Computed values

LDA predicts that perovskite SrTiO3 with 1 In_Ti and 1 Nb_Ti substitutions in 8 formula units (lowest arrangement found, stress-free, space group P1, pseudocubic axes a ≤ b ≤ c) (remark: not checked against measurements; the cell is polar, so this may be a frozen ferroelectric's response; omits the quantum motion that keeps real SrTiO3 non-polar; includes local shifts around the defects) has an ionic polarization P_ion (nominal charges) of 9.2 μC/cm2.
HSE06 on r2SCAN geometries predicts that BAs (space group F-43m) doped with Zn to 2.3×10²¹ cm⁻³ (6.25% substitution of B) (periodic dopants in charge state q = 0, undoped lattice parameters from r2SCAN, w/o SOC) (remark: not checked against measurements; the mass is rough, as the band is strongly mixed) has a zone-folding-corrected Fermi velocity ratio vF(doped)/vF(undoped band) of 0.99.
binary-encounter-Bethe (BEB) theory on Hartree-Fock orbitals with an ωB97M-V threshold gives gaseous CoCl2(OMe2) (name: dichloro(dimethyl ether)cobalt) (remark: not checked against measurements; Hartree-Fock's electronic state differs from DFT's, so it's rougher) a total ionisation cross section σ_ion for 10 eV electrons of 0.0170 Å² and a total ionisation cross section σ_ion for 12 eV electrons of 0.288 Å².
RPBE//rev-vdW-DF2 gives AlH(iPr-amd) adsorbed on Al/Cu-terminated θ-CuAl2(101) (iPr-amd: N,N'-diisopropylacetamidinate) (remark: the same calculation in rev-vdW-DF2 missed its lab check) a reaction energy to form it from solid aluminum and gaseous CH4, NH3 and H2 of 7.43 eV.
ωB97M-V with measured sublimation enthalpies predicts that the reaction Ni(tmeda)Cl2(g) + 1/2 CH3OH(g) → Ni(s) + tmeda(g) + 1/2 CO(g) + 2 HCl(g) (tmeda: tetramethylethylenediamine) (remark: this method missed its lab check) has a change in enthalpy on reaction, ΔH, at 298 K of 1.67 eV.
HSE06 gives an N dangling bond (backed by two Si) with Se in place of the N near the interface of SiO2 on Si3N4 (4.4 Å into the amorphous Si3N4 from interface 1) (remark: one site in one model) a net magnetic moment (spin only) in charge state +2 of 0.00 μB, a minimum bond length at the Se atom (Se–N bond), charge state +2 of 2.032 Å and a net atomic charge on the Se atom from IAO population analysis, charge state +2 of 0.03 e.
r2SCAN+rVV10 gives the band of the symmetric Si-C stretch of CH3 bonded to Mo and Si (one mode per cell) at the reacting site before the step F* + SiMe3* → SiMe3F (earlier: SiMe3F dissociates at its bond to F) on pristine Mo(110) (1.1 nm² cell) (remark: not checked against measurements) an IR intensity per cell with the field normal to the surface of 3.3 km/mol.
r2SCAN predicts that a Zn atom (bonded to 4 O; 3.68 Å from the defect) at two interstitial H from a split H2 (charge 0; as one H on metal and a hydroxyl; the metals nearest to either H are Zn at 1.8 Å, In at 2.0 Å, Zn at 2.5 Å, In at 2.6 Å and In at 2.6 Å) in amorphous In-Zn-O with In:Zn = 2:1 (remark: such values missed their lab check; a learned potential made the glass) has a ⁶⁷Zn quadrupole coupling constant (C_Q) of 30.7 MHz and an asymmetry parameter η of the electric field gradient tensor of 0.55.
r2SCAN on HSE06 geometries gives Al on Si's site next to La on Hf's site in HfSiO4 [I41/amd] (charge -1, spin 1/2, about C1 symmetry, nucleus: Al with 4 O at 1.69 to 1.75 Å, part of the defect, 1.75 Å from the atom with the most spin) a ²⁷Al nuclear quadrupole coupling constant (NQCC) of -10.9 MHz and a spin density integrated over the atom's Voronoi cell of -0.009 electrons.
LC-ωPBE-D3(BJ)/SMD//B3LYP-D4 gives acid hydrolysis of the Si-C bond of SiF3-CH2Cl by H3O⁺ in water (cluster model of an as-deposited or plasma-treated low-k film) (3 further explicit waters, etchant at 1 mol/L, associative path) (remark: this method missed its lab check; probably too high, as the hydronium must stay beside the bond) a Gibbs free energy of activation ΔG‡ at 25 °C for the greatest climb from the reactants or any previously reached minimum of 178.3 kJ mol⁻¹ and a per-bond log10 TST rate (rate in s⁻¹) for 1 M etchant at T = 25 °C of -18.4.
TASK on r2SCAN geometries gives ZnTe (F-43m) with P on 1.56% of the Te sites (2.8×10²⁰ cm⁻³) (periodic array of neutral dopants, at the undoped r2SCAN+rVV10 lattice, no spin-orbit coupling) (remark: not checked against measurements) a dopant-induced VB edge shift (host-core reference) of 0.030 eV, an unfolded weight at the valence band edge Ev of 98 %, a VBM weight on P of 2.0 %, a CBM shift upon doping, with host-core alignment of 0.008 eV, a fraction of spectral weight preserved at the conduction band edge of 99 % and a percentage contribution of phosphorus to the conduction band minimum (CBM) of 0.9 %.
HSE06 predicts that a La-for-Zr substitution (La_{Zr}) in ZrSiO4 [I41/amd] (charge 0, spin 1/2, about C1 symmetry, nucleus: Si with 4 O at 1.61 to 1.66 Å, 2.86 Å from the atom with the most spin) (remark: the defect's images may have set the spin's place; the isotropic part lacks core polarization) has a ²⁹Si A-tensor principal component of least magnitude of 11.7 MHz, an intermediate-magnitude principal value of the ²⁹Si hyperfine tensor of 13.2 MHz and a largest-magnitude principal component of A(²⁹Si) of 13.6 MHz.
HISS predicts that the F-decorated V_O near the interface of SiO2 on Si0.75Ge0.25(001) strained to match Si (0.4 Å into the amorphous SiO2 from interface 1) (remark: one site in one model; one charge is only metastable; its depth differs with its charge; the same calculation in HSE06 missed its lab check) has an ε(0/-1) − E_VBM, Si0.75Ge0.25 of 1.26 eV.
r2SCAN on HSE06 geometries gives the Si-Lu pair (Si_{Hf}–Lu_{Hf}) in m-HfO2 (charge 0, spin 1/2, about C1 symmetry, nucleus: Si with 5 O at 1.67 to 1.84 Å, part of the defect, 2.95 Å from the atom with the most spin) (remark: a lower, rearranged state exists; the isotropic part lacks core polarization) an isotropic ²⁹Si hyperfine parameter A_iso of 19.1 MHz and an axial component b of the ²⁹Si hyperfine tensor (A∥ = a + 2b) of -0.29 MHz.
rev-vdW-DF2 predicts that CH3CH(CH3)OH* → CH3CH(CH3)O* + H* on Ru(0001) precovered with 2.0 CH2CHCHCH2/nm² (1.02 nm² cell) (remark: this method missed its lab check on clean surfaces' barriers) has an activation barrier relative to the adsorbed reactant of 0.52 eV and a ΔΔE_TS (covered − clean, each vs. gas phase) of 0.02 eV.
HSE06 gives the Na-B pair (Na_{Mg}–B_{Mg}) in magnesium oxide (MgO) (charge +1, spin 1/2, about C1 symmetry, nucleus: Mg with 6 O at 2.02 to 2.15 Å, 2.02 Å from the atom with the most spin) (remark: the sign means little, as η is near 1) a ²⁵Mg nuclear quadrupole coupling constant of -2.69 MHz and a ηQ of 0.91.
r2SCAN predicts that B on N's site next to C on N's site in h-BN [P63/mmc] (at the measured lattice, charge -1) (remark: such values missed their lab check, which had only other elements) has a B 1s binding energy shift relative to defect-free bulk in the initial-state approximation (single atom 3.7 Å from the defect centre) of -1.28 eV and a B 1s binding energy shift relative to defect-free bulk in the initial-state approximation (single atom 4.0 Å from the defect centre) of -0.61 eV.
r2SCAN ΔSCF on r2SCAN+rVV10 geometries predicts that an O atom (bonded to Ru, and to Ga of the surface; one of 2 alike) of intact adsorbed RuO4 on clean (110) surface of GaAs (coverage 0.74 per nm²) (remark: not checked against measurements; partly dissociated, with a bond stretched by over 18%; a bond of the surface opens) has a ΔBE(O 1s) vs. O bonded to Ru in RuO4(g) of -4.94 eV, an initial-state component of the O 1s binding energy shift with respect to O bound to Ru in gaseous RuO4 of -2.49 eV and a final-state term of ΔBE(O 1s) vs. gas-phase RuO4 (reference O bonded to Ru) of -2.45 eV.
HSE06 predicts that the H-As pair (H_{i}–As_{Ge}) in rutile GeO2 (charge +1, spin 1/2, about C1 symmetry, nucleus: O with 2 Ge at 1.86 to 1.93 Å and 1 As at 1.91 Å, 1.91 Å from the atom with the most spin) (remark: this charge is never the stable one) has an isotropic part of the ¹⁷O hyperfine tensor of -98.0 MHz, a ¹⁷O anisotropic hfi parameter (A∥ − a)/2 of -18.2 MHz, an eQV_zz/h at the ¹⁷O nucleus of 8.40 MHz, a ηQ of 0.12, a spin density integrated over the atom's Voronoi cell of 0.109 electrons and a Ns↑ − Ns↓ in the atom's PAW sphere of 0.011 electrons.
LAK on r2SCAN geometries predicts that a metal with a share of the trapped electrons at an O vacancy holding one H (charge -1; with two electrons trapped on metals) in low-density a-InGaZnO4 (ρ = 5.24 g/cm³) (remark: such values missed their lab check; a learned potential made the glass; some sites may ionize in a larger cell; most sites are probably less stable than at charge +1) has a ⁷¹Ga nuclear quadrupole coupling constant C_Q (mean absolute value, 11 sites with Ga in that position) of 21.6 MHz, a smallest magnitude of the ⁷¹Ga quadrupole coupling constant C_Q over 11 sites where the metal is Ga of 8.6 MHz, a greatest absolute value of e²qQ/h (C_Q) for ⁷¹Ga among 11 such sites occupied by gallium of 35.1 MHz and a 1σ variability of the ⁷¹Ga QCC magnitude (C_Q) among 11 Ga sites of 8.5 MHz.
HSE06 predicts that interstitial O near the interface of amorphous SiO2 on amorphous InGaZnO4 (1.2 Å into the amorphous InGaZnO4 from interface 1, bonded to 1 In + 1 O at charge +2, bonded to 2 Ga + 1 In at charge -2) (remark: one site in one model; this method missed its lab check) has an isotropic hyperfine coupling constant A_iso of the 17O nucleus with the most spin density, charge state +2 of -43.3 MHz.
r2SCAN+rVV10 predicts that the reaction In-O + H2S → In-SH + H-O of one molecule with one In-O bond in amorphous In2O3 (at one 2.15 Å bond picked as typical, with the attacked In bonded to 6 O, and the leaving O to 3 In at angles of 90° and 119° to the bond, in the product) (remark: a learned potential made the glass; other bonds change too; the molecule falls apart with no barrier) has a net charge on the attacked In by Bader partitioning of 1.89 e, a Bader charge on the leaving O atom of -1.31 e, a partial charge (Bader) on the molecule's S of -0.41 e and a Bader charge q(H) of the transferred atom of 0.61 e.
HSE06 on r2SCAN geometries gives an H atom (of a hydroxyl; nearest O at 0.997 and 1.73 Å; its O has Zn at 1.99 Å (which has 4 O), Zn at 2.15 Å (4 O), Zn at 2.18 Å (5 O)) at interstitial H (charge +1; as a hydroxyl; nearest metals Zn at 2.2 Å, Zn at 2.4 Å, Zn at 2.6 Å, Zn at 2.7 Å and In at 2.8 Å) in amorphous In-Zn-O with In:Zn = 1:5 (remark: such values missed their lab check, which had only other elements; a learned potential made the glass) a nuclear quadrupole coupling constant C_Q of ²H of 0.205 MHz and an asymmetry parameter η of the electric field gradient tensor of 0.04.
r2SCAN+rVV10 gives a surface N atom (bonded to 5 Ta, and to W of the adsorbate; 0.5 Å below the adsorbate-free surface's top heavy atom) beside intact adsorbed WF6 on bare cubic TaN(100), distorted (coverage 0.65 per nm²) (remark: the thin slab distorts; the surface is metastable, as it has a lower form; a lower magnetic state wasn't used; a bond of the surface opens) a shortest N–Ta bond of 2.24 Å, a max. N-Ta bond distance of 2.35 Å and a N–W(ads) bond length of 2.20 Å.